1. bare Mo(110), surface Mo atom (bonded to 10 Mo, and to Cl of the adsorbate; 0.1 Å above the adsorbate-free surface's top heavy atom) beside intact adsorbed SiMe3Cl, coverage 0.89 per nm²: r2SCAN+rVV10 (remark: at best metastable, as a reacted form is lower) shortest Mo-Mo bond distance 2.72 Å, longest Mo–Mo bond 3.17 Å, Mo–Cl(ads) bond length 2.65 Å